Simulation summary

CaAl2HfO6 (I-42m) / PBEsol / atomic volume 9.7 Å3/atom